Zn segregant at the Ti-terminated Mo(110)/TiN(111) coincidence interface, 0.98 nm² of interface per solute atom, surface cell ratio 14:13, relative rotation 0.8°, residual TiN strain 0.2% / -2.7% / DFT-r2SCAN (remark: not checked against measurements; an idealized interface, with no sites tried inside the TiN) / ΔE_seg (free surface) for a solute moving from a bulk Mo substitutional site onto the TiN fracture surface, negative if bound: -0.68 eV
Be at the Σ5 (310)[001] symmetric tilt grain boundary in bcc Mo, one solute atom per 0.78 nm² / DFT-r2SCAN (remark: not checked against measurements) / segregation energy to the free surface, referenced to a substitutional solute in bulk Mo, without solute migration to another surface site after cleavage (negative favours segregation): -1.14 eV
Bi at the coincidence interface of Mo(110) with Ru(0001), one solute atom per 1.05 nm², matched at 15:16 surface cells, rotated by 24.7°, Ru strained by 3% and 0.9% / DFT-r2SCAN (remark: not checked against measurements; an idealized interface, with no sites tried inside the Ru) / E(solute on Ru fracture surface) − E(substitutional solute in bulk Mo): -4.13 eV